Simulation summary

[HSE03] zinc selenide (space group Pmmn), (100) face, 4.0 Å slab: IP = 6.57 eV; vs expt.: ZnSe (F-43m): ionisation energy = 6.7 eV (approximate value)
[HSE12] Al2BAs3 (space group Imm2), (010) face, 5.7 Å slab: IP = 5.06 eV
[hybrid DFT (HSE06)] GeTe2 (space group I-42d), (110) surface, 8.3 Å film: IP = 4.54 eV
[DFT (PBEsol)] HgTlCl3 (space group Pnma), (010) face, 8.6 Å slab: IP = 6.69 eV
[hybrid DFT (HSE06)] Rb2AgTaS4 (space group Fddd), (010) surface, 13.5 Å film: IP = 5.43 eV
[rVV10] In2SeS (space group Imm2), two-dimensional crystal, 1 layer thick: IP = 6.26 eV
[optPBE-vdW] AlAuS2 (space group P2/c), (110) face, 15.7 Å slab: IP = 6.34 eV
[hybrid DFT (HSE06)] Bi2BaLi4 (space group R-3m), (10-10) face, 7.0 Å slab (remark: doubtful: the cells may differ in a second way, such as a distortion that only some of them made, so their differences needn't come from the stated change): IP = 3.08 eV